Computed values

| Formula | Theory | Remark | Result |
|---|---|---|---|
| cubic LaMg (100)/monoclinic HfSe3 (001) | r2SCAN+rVV10 | this method failed a lab check: work of separation | work of interfacial separation 2.24 J/m^2 |
| δ-Ni2Si (001)/cubic TiN (100) | r2SCAN+rVV10 | - | work of interfacial separation 2.28 J/m^2; shortest film–substrate distance 1.85 Å; interfacial contact potential 1.74 eV |
| cubic HoTe (100)/fcc Cu (100), lattice match 4 | r2SCAN+rVV10 | - | work of interfacial separation 1.90 J/m^2; shortest film–substrate distance 2.61 Å; interfacial contact potential -1.67 eV |
| R3m InSe(0001) on C2/m Lu2Si2O7(010) | r2SCAN+rVV10 | - | work of interfacial separation 0.441 J/m^2; shortest film–substrate distance 3.05 Å; dipole potential step across the interface 0.0323 eV |
| monoclinic Ta6S (10-1)/monoclinic HfZrO4 (001) [ferroelectric hafnia (100)] | r2SCAN+rVV10 | this method failed a lab check: work of separation | work of interfacial separation 2.31 J/m^2 |
| hexagonal LiO (10-10)/rock-salt MgO (100) | r2SCAN+rVV10 | - | work of interfacial separation 0.834 J/m^2; shortest film–substrate distance 1.81 Å; dipole potential step across the interface -1.36 eV |
| orthorhombic Nb3B4 (001)/rhombohedral BaTiO3 (11-20) | r2SCAN+rVV10 | this method failed a lab check: work of separation | work of interfacial separation 2.24 J/m^2 |
| TiSi2-type RuAl2 (101)/rhombohedral Al2O3 (0001), lattice match 2 | r2SCAN+rVV10 | - | work of interfacial separation 1.57 J/m^2; shortest film–substrate distance 1.94 Å; dipole potential step across the interface 1.10 eV |
| trigonal MgAl2C2 (0001)/hexagonal WSe2 (0001) | r2SCAN+rVV10 | - | work of interfacial separation 0.612 J/m^2; shortest film–substrate distance 2.75 Å; dipole potential step across the interface -0.175 eV |
| rhombohedral PdCoO2 (0001)/hexagonal Ru (0001), lattice match 2 | r2SCAN+rVV10 | - | work of interfacial separation 5.54 J/m^2; shortest film–substrate distance 2.71 Å; interfacial contact potential -0.290 eV |
| rhombohedral Ni3S2 (10-11)/cubic TiC (100) | r2SCAN+rVV10 | - | work of interfacial separation 1.60 J/m^2; shortest film–substrate distance 1.81 Å; interfacial contact potential 0.120 eV |
| orthorhombic AuSn4 (001)/monoclinic PbTi3O7 (001) | r2SCAN+rVV10 | this method failed a lab check: work of separation | work of interfacial separation 0.555 J/m^2 |